First-principles data

When gaseous SnO(OH)2 (name: dihydroxooxotin) is calculated with binary-encounter-Bethe (BEB) theory on Hartree-Fock orbitals with an ωB97M-V threshold (remark: not checked against measurements), the total electron-impact ionization cross section at 12 eV is 0.186 Å², the total electron-impact ionization cross section at 15 eV is 0.793 Å², the total electron-impact ionization cross section at 20 eV is 2.38 Å², the total electron-impact ionization cross section at 30 eV is 4.95 Å², the total electron-impact ionization cross section at 50 eV is 7.31 Å² and the total electron-impact ionization cross section at 70 eV is 8.07 Å². When Pca2₁ ZrO2 with 12.5% Ti on the cation sites ((001) film at +2% biaxial strain, one quasi-random Zr28Ti4O64 cell) is calculated with r²SCAN+rVV10 (remark: the polar phase is strongly distorted), the mean Bader charge of Ti is 2.36 e, the mean Bader charge of Zr is 2.69 e and the mean Bader charge of O is -1.32 e. When an adlayer of Me-amd on Co/Si-terminated CoSi2(110) (1.21 nm² cell, Me-amd: N,N'-dimethylacetamidinate) is calculated with optB88-vdW//rev-vdW-DF2 (remark: not checked against measurements; the surface itself rearranges; a forced packing, past saturation), the mean formation energy per adsorbate (4.1 per nm², against CH4(g), NH3(g) and H2(g)) is 3.58 eV. We ran rev-vdW-DF2 on clean RuAl(110) with adsorbed HfCl4 (coverage 1.00 per nm², intact) (remark: at best metastable, as a reacted form is lower in r2SCAN+rVV10) and found that its shortest bond from adsorbate Hf to surface Al is 2.58 Å. When an O atom (neighbours Ga at 1.87 Å (which has 4 O), In at 2.15 Å (6 O), In at 2.19 Å (6 O); 3.26 Å from the defect) at an O vacancy (charge +2; the missing O was bonded to 1 In and 2 Ga; nearest metals Ga at 1.8 Å, In at 2.3 Å, Ga at 2.7 Å, Ga at 2.8 Å and In at 3.2 Å) in amorphous In-Ga oxide (In:Ga = 1:1) is calculated with r²SCAN ΔSCF (remark: not checked against measurements; a learned potential made the glass; includes a lasting rearrangement of the glass; without the cell's charged background, about 0.2 eV higher per unit of positive charge), the core-level O 1s binding-energy shift (relative to its element's mean in the defect-free film) is -0.83 eV. We ran HISS on oxygen interstitial (O_i) in amorphous InGaZnO4 (at a site where it rests at charge 0 as a peroxide ion, with O bonded to Ga at 1.91 Å, Ga at 2.08 Å, and O bonded to Zn at 2.00 Å, In at 2.17 Å) (remark: a learned potential made the glass; not checked against measurements, and a related check on crystals missed; a single hole may be bound too weakly; one site in one model; includes a lasting rearrangement of the glass; a lower form of another sort isn't counted) and found that its transition level below conduction band (-1/-2) is 2.03 eV and its transition level above valence band (-1/-2) is 1.26 eV. We ran harmonic transition-state theory on r²SCAN+rVV10//rev-vdW-DF2 on the N(CH3)2* → CH3NCH2* + H* step on the Ni-terminated δ-Ni2Si(100) slab (axes b < a < c) (remark: the same calculation in rev-vdW-DF2 missed its lab check on barriers) and found that its log10 of the forward rate constant in s⁻¹ (200 °C) is 6.0, its log10 of the forward rate constant in s⁻¹ (300 °C) is 7.4, its log10 of the forward rate constant in s⁻¹ (400 °C) is 8.3 and its log10 of the backward rate constant in s⁻¹ (300 °C, per site at unit coverages) is 8.2. We ran rev-vdW-DF2 on the reaction MoO(NH)Cl3* → MoONCl3* + H* on Mo/N-terminated β-Mo2N(001) (remark: a much lower path may exist) and found that its N-H distance in the transition state (breaking bond) is 1.42 Å, its magnitude of the transition state's imaginary frequency (rigid slab) is 1201 cm-1, its net Bader charge on the adsorbate in the transition state is -1.90 e and its zero-point correction to the forward barrier is -0.24 eV. We ran ωB97X-D3(BJ) on gaseous MoH6⁻ (doublet, anion of: molybdenum hexahydride) and found that its Hirshfeld charge on the Mo atom is 0.13 e, its least positive Hirshfeld charge on one H atom is -0.24 e, its most positive Hirshfeld charge on one H atom is -0.17 e, its Hirshfeld spin population on the Mo atom is 0.95, its lowest Hirshfeld spin population on one H atom is 0.00 and its highest Hirshfeld spin population on one H atom is 0.02. When Ti on W's site at the 1/2⟨111⟩ screw dislocation in W (Im-3m, #229) (Burgers vector 1/2⟨111⟩, line along ⟨111⟩, one defect per 8.2 Å of line) is calculated with r²SCAN on PBEsol geometries (remark: this method missed its lab check; only the best place tried, as it's hardly bound or is repelled), the binding energy to the dislocation (positive if they attract) is 0.03 eV. When SiH3Cl adsorbed on Si(110) surface with each topmost Si atom capped by one hydrogen atom (1.25 nm² cell) is calculated with optB88-vdW//r²SCAN+rVV10 (remark: not checked against measurements), the molecular adsorption energy (negative if bound) is -0.29 eV. We ran r²SCAN-D4//ωB97X-D3(BJ) on gaseous Zr(MeCp)2 (name: bis(methylcyclopentadienyl)zirconium) (remark: not checked against measurements) and found that its vertical ionization energy is 5.23 eV, its adiabatic ionization energy is 5.10 eV, its vertical electron affinity is 0.42 eV, its adiabatic electron affinity is 0.51 eV and its anion vertical detachment energy is 0.45 eV. When a pair of neutral Pd and Tl atoms in vacuum (lowest electronic state found, relative to the separate atoms) is calculated with scalar-relativistic LDA (remark: not checked against measurements), the interaction energy (0.4 Å apart) is 8259.0 eV, the interaction energy (0.45 Å apart) is 5760.2 eV, the interaction energy (0.5 Å apart) is 4145.0 eV, the interaction energy (0.6 Å apart) is 2301.8 eV, the interaction energy (0.7 Å apart) is 1327.3 eV and the interaction energy (0.8 Å apart) is 782.9 eV. When the elementary step CH2CHCHCO* + O* → CHCHCHCO* + OH* on Rh(211) is calculated with rev-vdW-DF2 (remark: not checked against measurements), the reaction energy (each species adsorbed separately) is -0.22 eV. When the gas-phase activation of H2O by Ir(acac)(CO) to give the oxidative-addition product IrH(acac)(OH)(CO) (acac: acetylacetonate) is calculated with r²SCAN-D4//ωB97X-D3(BJ) (remark: the same calculation in ωB97M-V missed its lab check on activation energies), the activation enthalpy at 298 K (from separated reactants, singlet path) is -70.2 kJ/mol. We ran r²SCAN + harmonic transition-state theory on H interstitial migration in WC (P-6m2, #187) (no tunneling, in the slowest direction, within the (001) plane) (remark: not checked against measurements) and found that its log10 of the diffusivity in m²/s (100 °C) is -25.5, its log10 of the diffusivity in m²/s (400 °C) is -16.7, its log10 of the diffusivity in m²/s (800 °C) is -12.7, its activation energy of diffusion (Arrhenius slope at 400 °C) is 1.46 eV and its log10 of the diffusion prefactor D0 in m²/s (400 °C) is -5.8. When AlI3 on clean Cu(111) (coverage 1.14 per nm², intact) is calculated with r²SCAN+rVV10 (remark: partly dissociated, with a bond stretched by over 18%), the shortest bond from adsorbate I to surface Cu is 2.73 Å, the shortest bond from adsorbate Al to surface Cu is 2.46 Å and the largest change in Al-I bond length on adsorption is 0.469 Å. We ran hybrid DFT (HSE06) on an adatom of S on the S face on free-standing monolayer WSSe (Janus 2H) (remark: such values missed their lab check) and found that its transition level above valence band (0/-1) is 2.56 eV, its transition level below conduction band (0/-1) is -0.32 eV and its transition level relative to the vacuum level (0/-1) is -3.25 eV. We ran ωB97X-D3(BJ) on the activated complex in the gas-phase protolytic reaction NbF5 + (CH3)2NNH2 → Nb(CH3N(CH3)NH)F4 + HF (singlet path) and found that its Nb-F distance (breaking bond) is 2.21 Å, its Nb-F Mayer bond order (breaking bond) is 0.42, its H-N distance (breaking bond) is 1.27 Å, its H-N Mayer bond order (breaking bond) is 0.41, its Nb-N distance (forming bond) is 2.15 Å and its Nb-N Mayer bond order (forming bond) is 1.07. When the gas-phase reaction BMe(OH)2 → B(OH)2 + Me is calculated with a collision-limit estimate on PBE0-D3(BJ) (remark: not checked against measurements), the log10 of an upper bound on the high-pressure rate constant in s⁻¹ (200 °C) is -29.3, the log10 of an upper bound on the high-pressure rate constant in s⁻¹ (300 °C) is -21.0 and the log10 of an upper bound on the high-pressure rate constant in s⁻¹ (400 °C) is -15.2. When Hf0.5Zr0.5O2:Mg (Pca2₁, 3.12% cation-site substitution, 1.56% of O sites vacant for charge balance) (clamped to the polar phase's (111) plane at +1% biaxial strain, in its own lowest orientation, one quasi-random Zr16Hf15MgO63 cell) is calculated with DFT (PBEsol) (remark: not checked against measurements), the energy relative to the polar Pca21 film is 0.0 meV per formula unit. When gaseous c-Si5H10 (name: cyclopentasilane) is calculated with ωB97M-V//ωB97X-D3(BJ), the Si 3p share of the orbital emptied by vertical ionization is 86 %, the H 1s share of the orbital emptied by vertical ionization is 8 %, the share of the orbital emptied by vertical ionization that lies outside the free atoms' occupied shells is 5 % and the root-mean-square radius of the orbital emptied by vertical ionization is 2.3 Å. We ran r²SCAN+rVV10 on Hf grown pseudomorphically on the clean MgO(100) surface and found that its biaxial misfit strain (positive if stretched) (against fcc (100) at the same volume per atom) is -5.8 %. When an In atom (bonded to 6 O at 2.06 to 2.35 Å) in amorphous indium gallium oxide with an atomic In:Ga ratio of 2:1 (defect-free, quenched sample 2) is calculated with r²SCAN with semicore states (remark: such values missed their lab check, which had only other elements; a learned potential made the glass), the quadrupole coupling C_Q of ¹¹⁵In is 116 MHz. When LaRh2B2C (I4/mmm, #139) (r2SCAN structure) is calculated with r²SCAN+SOC, the product ρλ of resistivity and mean free path (constant mean free path, along a) is 12.6 ×10⁻¹⁶ Ω m², the product ρλ of resistivity and mean free path (constant mean free path, along c) is 21.8 ×10⁻¹⁶ Ω m² and the product ρλ of resistivity and mean free path (constant mean free path, from the conductivity's mean over directions) is 14.7 ×10⁻¹⁶ Ω m². We ran harmonic transition-state theory on optB88-vdW//rev-vdW-DF2 on CHCHCHC* → CHCHC* + CH* on TiSi(210) (Si-term., b < c < a) (remark: the same calculation in rev-vdW-DF2 missed its lab check on barriers) and found that its log10 of the forward rate constant in s⁻¹ (200 °C) is -3.3, its log10 of the forward rate constant in s⁻¹ (300 °C) is -0.4, its log10 of the forward rate constant in s⁻¹ (400 °C) is 1.7 and its log10 of the backward rate constant in s⁻¹ (300 °C, per site at unit coverages) is 3.1. When the reaction HfI4 → HfI3* + I* on bare C54-TiSi2(001) (1.57 nm² cell, gas at 10 Pa) is calculated with transition-state theory on rev-vdW-DF2//r²SCAN+rVV10 (remark: this method missed its lab check on sticking probabilities; other bonds change too; the saddle may be that of another motion; the slab has a lower form), the Arrhenius activation energy of the reaction from the adsorbed state (250 °C) is 0.47 eV, the log10 of the rate constant of the reaction from the adsorbed state in s⁻¹ (250 °C) is 8.3, the log10 of the reverse rate constant in s⁻¹ (250 °C) is 10.2 and the log10 of the forward rate per site in s⁻¹, ignoring the reverse reaction (250 °C) is 3.9. When the aqueous cleavage of the Si-Si bond of SiH(SiH3)F-SiH3 (a cluster model of silicon) by OH⁻ (3 further explicit waters, etchant at 1 mol/L, an alternative to the lowest path found, associative path) is calculated with ωB97M-V/C-PCM//B3LYP-D4 (remark: this method missed its lab check), the Gibbs energy barrier at 25 °C (largest rise from the reactants or any minimum reached first) is 36.3 kJ/mol. When HCl/aminated m-HfO2(001) (3.8 μ-NH2 and 3.8 μ-OH per nm²) (coverage 0.95 per nm², reacted: split into Cl (on Hf) and H (on O), 1 Cl-H bond opened) is calculated with HSE06-D3//r²SCAN+rVV10 (remark: not checked against measurements; the surface is metastable, as it has a lower form; other products may be lower), the reactive adsorption energy from the gas (negative if exothermic) is -1.51 eV. We ran DFT (r2SCAN) on HfO2, tetragonal, S.G. P42/nmc, 6.25% of cation sites occupied by Ti (clamped to the polar phase's (111) plane at +1% biaxial strain, in its own lowest orientation, one quasi-random Hf30Ti2O64 cell) (remark: the same calculation in r2SCAN+rVV10 missed its lab check; the tetragonal cell is distorted, and is tetragonal only on average) and found that its mean static permittivity (at fixed strain) is 56.2, its static permittivity normal to the film (at fixed strain, with its fourfold axis at about 55° to the film's normal) is 65.6, its lowest principal static permittivity (at fixed strain) is 18.5, its middle principal static permittivity (at fixed strain) is 48.5 and its highest principal static permittivity (at fixed strain) is 101.6. When the reaction O-Si(OEt)3* + H2O → O-Si(OH)(OEt)2* + EtOH (co-reactant's ligand exchange; following O-H* + Si(OEt)4 → O-Si(OEt)3* + EtOH; the grafted Si is bonded to one O of the surface) on a-SiO2 with 4.1 OH/nm² (1.45 nm² cell) is calculated with ωB97M-V//r²SCAN+rVV10 (remark: not checked against measurements; one patch of a glass that a learned potential made), the adsorption energy before reaction (negative if bound) is -0.47 eV, the reaction energy (from the separated reactants to the separated products) is 0.32 eV, the reaction energy (from the separated reactants to the separated products, at the best site found) is 0.12 eV, the reaction energy (from the separated reactants to the adsorbed products, before desorption) is 0.01 eV and the desorption energy of the gaseous product is 0.31 eV. We ran rev-vdW-DF2//r²SCAN+rVV10 on Br adsorbed on clean Ir(111), coverage 3.9 nm⁻² (0.76 nm² cell) (remark: r2SCAN+rVV10 missed its lab check on level shifts) and found that its work function is 4.74 eV and its change in work function from the unmodified surface is -1.03 eV.